Crystal & Space group & Theory & Remark & Heat of formation [eV/atom] \\
\hline
In4GaN2Sb3 & R3m & TM & doubtful: it includes the strain energy of another functional's geometry & 0.26 \\
La2Te2S & R-3m & RPA@r2SCAN & - & -1.77 \\
Li2RbCsS2 & P4mm & DFT (PBEsol) & - & -1.24 \\
Si3C & P31m & DFT (PBEsol) & - & 0.07 \\
PbGe3Si & Imm2 & r2SCAN meta-GGA & - & 0.17 \\
Zr2Mo3Ir & R-3m & r2SCAN meta-GGA & - & -0.35 \\
PdCa3Ba & Pm-3m & r2SCAN meta-GGA & - & -0.31 \\
Sn2Ru2ZrHf & P-4m2 & DFT-LDA & doubtful: it includes the strain energy of another functional's geometry & -0.30 \\